| formula | space group | system | theory | remark | result |
|---|---|---|---|---|---|
| first transition state in the aqueous cleavage of the Si-O bond of SiF-O at a corner of the cage Si4O6, whose other corners bear H (a cluster model of SiO2) by water | - | 3 further explicit waters, in pure water, associative path; at this point: Si-O forms | ωB97M-V/SMD//B3LYP-D4 | - | Wiberg bond index (WBI) for the Si-O bond to the departing group 0.70; intrinsic atomic orbital (IAO) charge on the Si center 1.97 e; IAO partial charge of the leaving oxygen atom -1.01 e; Wiberg index of the developing Si···O bond 0.13 |
| bare amorphous Al2O3 surface | - | reaction SiMe3(NMe2) → SiC4H12N* + CH3* (SiMe3(NMe2) = (dimethylamino)trimethylsilane), 1.11 nm² supercell, gas pressure 10 Pa | transition-state theory on optB88-vdW//r2SCAN+rVV10 | r2SCAN+rVV10 missed its lab check on sticking probabilities; one patch of a glass that a learned potential made; with estimated vibrations | log10 of the site-normalised net rate (s⁻¹) at 150 °C, parallel reactions not considered 0.2; log10 of the site-normalised net rate (s⁻¹) at 250 °C, parallel reactions not considered 2.4; log10 of the site-normalised net rate (s⁻¹) at 350 °C, parallel reactions not considered 3.6; log10 of the site-normalised net rate (s⁻¹) at 450 °C, parallel reactions not considered 2.7 |
| aqueous [In(CH5N)(H2O)5]³⁺ | - | octahedral, singlet, ligand bound by 1 amine N; ligand, in any protonation state: methylamine | B3LYP-D4/C-PCM with no outer waters | - | highest harmonic vibrational frequency 3794 cm-1 |
| reaction H2O + Al(OH)2(OAlF(OH)(H2O))(H2O) → AlF(OH)2(H2O) + Al(OH)3(H2O) in water | - | non-ionized species at 1 mol·L⁻¹ in pure water, solvent not modeled explicitly | PBE0-D3(BJ)/SMD//B3LYP-D4 | checked against only a few measurements | Gibbs free energy of reaction at 25 °C 44.3 kJ mol⁻¹ |
| amorphous indium gallium zinc oxide with an atomic ratio of In:Ga:Zn = 1:1:2 | - | O atom (bonded to 2 In and 2 Zn; 3.17 Å from the defect) at an O vacancy (charge 0; the missing O was bonded to 2 In and 2 Zn; nearest metals Zn at 1.7 Å, In at 1.7 Å, In at 2.3 Å, Zn at 3.0 Å and Ga at 3.5 Å) | DFT-r2SCAN | such values missed their lab check; a learned potential made the glass; the structure isn't a minimum in HSE06 | NQCC C_Q for ¹⁷O -2.25 MHz; EFG tensor asymmetry 0.47 |
| a-InGaZnO4 (cooling rate 270 K/ps) | - | In atom (bonded to 6 O; 3.53 Å from the defect) at an O vacancy holding one H (charge +1; as H on metal; the missing O was bonded to 1 In, 1 Ga and 2 Zn; nearest metals Ga at 1.9 Å, Zn at 2.4 Å, Zn at 2.5 Å, In at 2.8 Å and Ga at 3.3 Å) | DFT-r2SCAN | not checked against measurements; a learned potential made the glass; without the cell's charged background, about 0.2 eV higher per unit of positive charge; with the core hole its sign may differ | In 1s XPS binding energy shift (initial-state approximation) referenced to the mean of all In sites in the defect-free film -0.45 eV; initial-state contribution to the In 1s binding energy shift, referenced to the same atom with no defect present 0.03 eV |
| Ru at the Σ13 (431)[-111] STGB in fcc Cu | - | most favorable segregation site, 1 solute per 0.98 nm² | DFT-r2SCAN | - | distance from the Ru solute to the nearest Cu atom 2.52 angstrom; atoms-in-molecules (AIM) charge of the Ru solute atom -0.13 e; atomic magnetic moment of the Ru solute, Hirshfeld partitioning 0.58 Bohr magnetons; Voronoi polyhedral volume of the Ru solute atom 13.9 Å³ |
| O_Se/V_Se complex (vacancy on the opposite side of the layer) in free-standing monolayer 2H-WSe2 | - | - | rev-vdW-DF2 | not checked against measurements | pairing energy (neutral pair from neutral constituents, energy released on pairing) 0.18 eV |
| a 5-atom Ru cluster on monolayer MoSe2 | - | lowest form found, unreacted with the surface | r2SCAN+rVV10 | this method missed its lab check; rests on an intact structure that is metastable against reacting with the surface | energy cost of dividing into two surface-bound clusters with 3 and 2 atoms 3.63 eV |
| wurtzite GaN | P63mc | Li on Ga's site next to a vacancy of N, net spin 1 μB at charge 0 and 0 μB at charge -1, in a metastable form at charge -1 | DD-r2SCAN | one charge is never the lowest (negative U); such values missed their lab check | energy released on relaxing charge state 0 from the equilibrium geometry of charge state -1 to its own 0.93 eV; Huang–Rhys factor S for relaxation in charge state 0 from the geometry of charge state -1 38; effective vibrational energy ħΩ of the charge 0 state along the 0/-1 configuration coordinate 22 meV; energy released on relaxing charge state -1 from the equilibrium geometry of charge state 0 to its own 1.04 eV; Huang–Rhys factor S for relaxation in charge state -1 from the geometry of charge state 0 38; effective vibrational energy ħΩ of the charge -1 state along the 0/-1 configuration coordinate 25 meV |
| reaction dmbd* → CH3C(CH)C(CH2)CH3* + H* on Ru/Si-terminated CsCl-type RuSi(110) | - | dmbd: 2,3-dimethylbutadiene | rev-vdW-DF2 | - | C-H bond length in the transition state (breaking bond) 1.78 angstrom; imaginary frequency of the transition state (magnitude, rigid slab) 721 cm-1; net charge on the adsorbate at the saddle point (Bader partitioning) -1.04 e; zero-point energy contribution to the forward activation barrier -0.18 eV |
| substitutional defect N_Se in an unsupported 1T-PtSe2 sheet one monolayer thick | - | - | r2SCAN+rVV10 | not checked against measurements | ΔH_f(q = 0) vs N2 gas and solid Se 3.19 eV |